Computed values

Ag₃CeF₇ [Cm, #8] by r²SCAN shifted to the HSE06 gap → theoretical absorption onset relative to the band gap 0.01 eV, direct absorption onset at α = 10 μm⁻¹ 2.60 eV, α_dir(589 nm) 0.00 per μm, maximum theoretical PV efficiency for a 0.5-micrometer-thick absorber (direct absorption only) 13.5 %
Au₂PtY [Cmcm, #63] by r2SCAN → heat of formation -0.79 eV/atom
MnNaRb₂I₆ [R3̄m, #166] by r²SCAN+U+rVV10 → net magnetization 0.00 Bohr magnetons per atom
MgCa₃O [Pm3̄m, #221] by r2SCAN → real part of the dielectric function at 633 nm 3.2, imaginary part of the dielectric function at 633 nm 10
Y3ScPd2 [Immm] by r2SCAN → optical reflectivity R at 450 nm 41 %, optical reflectivity R at 550 nm 47 %, optical reflectivity R at 633 nm 58 %, optical reflectivity R at 650 nm 58 %
W₈Nb [I4/mmm, #139] by r2SCAN → electric field gradient Vzz at Nb -1.54 ×10²¹ V/m², EFG asymmetry parameter η at the Nb site 0.00, Nb quadrupolar coupling magnitude 11.9 MHz, highest NQR transition frequency for Nb 1.99 MHz
AgSbTe2 [R-3m] by r²SCAN+rVV10 → electric field gradient Vzz at Ag 0.42 ×10²¹ V/m², EFG asymmetry parameter η at the Ag site 0.00, electric field gradient Vzz at Sb -0.15 ×10²¹ V/m², EFG asymmetry parameter η at the Sb site 0.00, Sb quadrupolar coupling magnitude 1.99 MHz, highest NQR transition frequency for Sb 0.598 MHz
Ru₂NaK₃O₈ [C2/c, #15] by r2SCAN → net magnetization 0.00 Bohr magnetons per atom
Ni₂La₅Sb [I4/mcm, #140] by r2SCAN → net magnetization 0.09 Bohr magnetons per atom
Ba2Ag15Ga2 [R-3m] by r2SCAN → average QTAIM charge of Ba 1.31 e, average QTAIM charge of Ag -0.18 e, average QTAIM charge of Ga 0.02 e
InTi₃ [I4/mmm, #139] by r2SCAN → heat of formation -0.20 eV/atom
Al₅Cu₂Zr [I4/mmm, #139] by r2SCAN → plasma frequency 5.15 eV, root-mean-square Fermi velocity 7.91 ×10⁵ m/s, λ × ρ0 16.2 ×10⁻¹⁶ Ω m², lowest free-carrier plasma energy 3.42 eV, maximum plasma frequency 5.82 eV, figure of merit ρλ along the optimal transport axis 13.0 ×10⁻¹⁶ Ω m²